First-principles data

Crystal & Symmetry & Case & Functional & Result \\
\hline
ordered Si0.5Sn0.5 & P3m1, no. 156 & (0001) plane strained biaxially by -2.25% & DFT-r2SCAN & lattice constant a 4.153 Å; c-axis lattice parameter 35.11 Å; D_calc 4.649 g cm⁻³; average distance from each atom to its closest neighbor 2.565 Å; minimum first-shell coordination distance d_min of Si 2.564 Å; d_max from Si to its first coordination shell 2.609 Å \\
Sr2NCl & R-3m, no. 166 & constrained to the Ca2NCl lattice & DFT-PBEsol & electron effective mass 0.41 m0 \\